## C12H15NO2 (P21)
r2SCAN+rVV10 results
computed band gap: 4.45 eV

## Tl2CeGeSe4 (P2/m)
HSE results
computed band gap: 0.86 eV

## C15H18Cl2O (C2)
HSE results
computed band gap: 5.19 eV

## cesium potassium plutonium chloride CsKPuCl6 (P-31c)
r2SCAN+rVV10 results
computed band gap: 1.27 eV

## manganese cobalt arsenide Mn3CoAs4 (P2/m)
HSE results
computed band gap: 0.00 eV

## titanium germanide Ti3Ge (Pm-3n)
r²SCAN results
computed band gap: 0.00 eV

## Tl3GdBr6 (P21/c)
r2SCAN+rVV10 results
computed band gap: 2.95 eV

## TlHCl2 (I4/mcm)
r2SCAN+rVV10 results
computed band gap: 3.03 eV